## TiTaMnPt (F-43m)
PBEsol results
electronic density of states near the Fermi level (within about 0.2 eV): 1.179 states/eV per atom
average Fermi velocity: 3.127 10⁵ m/s